DFT results

Q: What does r2SCAN give for Ba4RhIr2O10 (Cmc21)?
A: The Js is 0.046 T.

Task: estimate the r2SCAN result for Ti5Fe4Pt (P4/mmm).
Answer: Js 0.19 T and spin polarization at the Fermi level 3 %

Task: estimate the r2SCAN+rVV10 result for Rb3PaNp2Se6 (C2/m).
Answer: Js 0.31 T and spin polarization at the Fermi level 100 %

Q: What does r2SCAN give for Hf2TaCo (P4/mmm)?
A: The Js is 0.15 T and the spin polarization at the Fermi level is 3 %.

Q: What does r2SCAN give for BaCePb (P4/nmm)?
A: The Js is 0.20 T and the spin polarization at the Fermi level is 85 %.

Q: What does r2SCAN give for Bi2ReO6 (Aea2)?
A: The Js is 0.052 T and the spin polarization at the Fermi level is 85 %.

Task: estimate the r2SCAN+U result for Cu3Zn3(AsO4)4 (P21/c).
Answer: Js 0.037 T

Q: What does r2SCAN give for MgNiRh4In2 (P4/mmm)?
A: The Js is 0.22 T and the spin polarization at the Fermi level is -45 %.

Task: estimate the r2SCAN result for NbCoZn (P-62m).
Answer: Js 0.027 T and spin polarization at the Fermi level 12 %

Q: What does r2SCAN+U give for Na2Li2MnO4 (C2/m)?
A: The Js is 0.37 T.

Q: What does r2SCAN+U give for NiPtIrO6 (P-31c)?
A: The Js is 0.12 T and the spin polarization at the Fermi level is -92 %.

Task: estimate the r2SCAN+rVV10 result for Rb2NpBr4Cl2 (C2/m).
Answer: Js 0.12 T

Q: What does r2SCAN+rVV10 give for Na2Bi2PaSe6 (C2/m)?
A: The Js is 0.037 T.

Q: What does r2SCAN give for Sc6MnIn2 (P-62m)?
A: The Js is 0.003 T and the spin polarization at the Fermi level is 65 %.

Task: estimate the r2SCAN result for Cr2TiTe4 (Cm).
Answer: Js 0.53 T and spin polarization at the Fermi level 100 %

Q: What does r2SCAN give for Co2Ni6Ir (C2/m)?
A: The Js is 1.07 T and the spin polarization at the Fermi level is -67 %.

Q: What does r2SCAN give for Fe2TeS3 (Pm)?
A: The Js is 0.018 T and the spin polarization at the Fermi level is 1 %.

Task: estimate the r2SCAN result for TaPd5Al2 (I4/mmm).
Answer: Js 0.018 T and spin polarization at the Fermi level 18 %

Task: estimate the r2SCAN result for Ag3Cr2TiSe6 (C2/m).
Answer: Js 0.21 T and spin polarization at the Fermi level -100 %

Task: estimate the r2SCAN+U result for RaFe2AmO5 (P4/nmm).
Answer: Js 0.093 T

Q: What does r2SCAN give for Mn2Si (Pnma)?
A: The Js is 1.72 T and the spin polarization at the Fermi level is -35 %.

Q: What does r2SCAN+rVV10 give for NaGdBr4 (P-1)?
A: The Js is 0.46 T.

Task: estimate the r2SCAN result for CePS (Pnma).
Answer: Js 0.17 T and spin polarization at the Fermi level 79 %

Task: estimate the r2SCAN+U result for Sr3CaCoO6 (R-3c).
Answer: Js 0.078 T